DFT results

diamond cubic silicon [Fd-3m], Tc interstitial defect (Tc_{i}), charge 0, spin 1/2, about D2d symmetry, nucleus: Tc with 10 Si at 2.43 to 2.74 Å, part of the defect and with the most spin; r²SCAN on HSE06 geometries (remark: transition-metal guests' couplings missed their lab check; sensitive to the k-mesh; the orbital term is left out, and may be large); isotropic ⁹⁹Tc hyperfine coupling a: -199 MHz; axial ⁹⁹Tc hyperfine coupling b (A∥ = a + 2b): -46.4 MHz